DFT results

r2SCAN+SOC gives the (110) surface of ScZr3Cu4 (P4/mmm) (11.3 Å film) a density of states within about 0.2 eV of the Fermi level of 1.134 states/eV per atom.

HSE predicts that MgIrCoAl (1 1 0) (F-43m) (16.8 Å film) has a density of states within about 0.2 eV of the Fermi level of 0.333 states/eV per atom, a spin polarisation near the Fermi level of -19.31 % and a largest spin moment on one atom of 1.864 μB.

GGA-PBEsol gives the (110) surface of PrCrO4 (I41/amd) (7.7 Å film) a density of states within about 0.2 eV of the Fermi level of 1.244 states/eV per atom, a spin polarisation near the Fermi level of 99.99 % and a largest spin moment on one atom of 1.831 μB.

r2SCAN+rVV10+SOC gives V2Mo5 (0 0 1) (C2/m) (13.6 Å film) a density of states within about 0.2 eV of the Fermi level of 0.656 states/eV per atom.

TM gives a 2D sheet of TiCr3Te8 (R-3m) (2 layers) a density of states within about 0.2 eV of the Fermi level of 0.392 states/eV per atom, a spin polarisation near the Fermi level of 42.20 % and a largest spin moment on one atom of 2.809 μB.

rev-vdW-DF2 gives ThAu2In (Fm-3m) (remark: doubtful) a density of states within about 0.2 eV of the Fermi level of 0.447 states/eV per atom and a mean Fermi velocity of 8.345 10⁵ m/s.

optB88-vdW predicts that Fe2NiAs (1 0 0) (I-4) (9.1 Å film) has a density of states within about 0.2 eV of the Fermi level of 0.901 states/eV per atom, a spin polarisation near the Fermi level of -44.40 % and a largest spin moment on one atom of 2.776 μB.

vdW-DF predicts that YTaAl (1 0 0) (P4/nmm) (8.1 Å film) has a density of states within about 0.2 eV of the Fermi level of 1.050 states/eV per atom.

GGA-PBEsol predicts that MoRh (P4/mmm) has a density of states within about 0.2 eV of the Fermi level of 0.519 states/eV per atom and a mean Fermi velocity of 7.232 10⁵ m/s.

r²SCAN gives the (001) surface of YbNiGa (Pnma) (11.0 Å film) (remark: doubtful) a density of states within about 0.2 eV of the Fermi level of 1.860 states/eV per atom.

r²SCAN gives CoNi3Cu2 (P4mm) a density of states within about 0.2 eV of the Fermi level of 0.941 states/eV per atom, a spin polarisation near the Fermi level of -70.47 % and a largest spin moment on one atom of 1.980 μB.

AM05 gives Sr5CaZn6 (1 0 0) (Cmmm) (8.0 Å film) a density of states within about 0.2 eV of the Fermi level of 0.641 states/eV per atom.

HSE gives Ti3TaAl2C2 (11-20) (P3m1) (6.1 Å film) a density of states within about 0.2 eV of the Fermi level of 0.375 states/eV per atom.

HSEsol gives a 2D sheet of Pd5SnSe2 (I4/mmm) (1 layer) (remark: doubtful) a density of states within about 0.2 eV of the Fermi level of 0.353 states/eV per atom.

HISS predicts that Zr3Ta2AlC2 (11-20) (P3m1) (4.7 Å film) has a density of states within about 0.2 eV of the Fermi level of 0.508 states/eV per atom.

HSE predicts that MnCoGe (10-10) (P63/mmc) (7.0 Å film) has a density of states within about 0.2 eV of the Fermi level of 0.422 states/eV per atom, a spin polarisation near the Fermi level of -12.09 % and a largest spin moment on one atom of 3.831 μB.

HSEsol gives RuRhAl2 (1 1 0) (Fm-3m) (4.2 Å film) (remark: doubtful) a density of states within about 0.2 eV of the Fermi level of 0.469 states/eV per atom.

HSE gives CoPt2 (1 1 0) (I4/mmm) (5.7 Å film) a density of states within about 0.2 eV of the Fermi level of 0.431 states/eV per atom, a spin polarisation near the Fermi level of -25.92 % and a largest spin moment on one atom of 2.589 μB.

r²SCAN predicts that Ru2PtGa3 (P4/mmm) has a density of states within about 0.2 eV of the Fermi level of 0.377 states/eV per atom.

vdW-DF3-opt2 predicts that Zr4TaC4 (I4/m) has a density of states within about 0.2 eV of the Fermi level of 0.475 states/eV per atom.

GGA-PBEsol gives a (110)-oriented slab of NbRuRhAl (about 8 Å thick) a density of states within about 0.2 eV of the Fermi level of 0.610 states/eV per atom.

r2SCAN+SOC gives MgRhSb (1 1 0) (F-43m) (8.7 Å film) a density of states within about 0.2 eV of the Fermi level of 0.542 states/eV per atom.

LDA gives triclinic CuWO4 (1 1 0) (P-1) (10.3 Å film) (remark: not the ground state) a density of states within about 0.2 eV of the Fermi level of 0.512 states/eV per atom and a largest spin moment on one atom of 0.006 μB.

MVS predicts that AuAgIn (I4mm) has a density of states within about 0.2 eV of the Fermi level of 0.287 states/eV per atom and a mean Fermi velocity of 12.11 10⁵ m/s.